Computed values

H-passivated Ge(001)-(2×1), neutral S atom on Ge's site, 1.28 nm² cell / HSE06-D3(BJ)//r²SCAN+rVV10 (remark: r2SCAN+rVV10 missed its lab check; its electronic state is in doubt) / segregation energy from the ninth atomic layer to the top atomic layer, with that site's H gone to the gas as ½ H2 (negative if favourable): -1.39 eV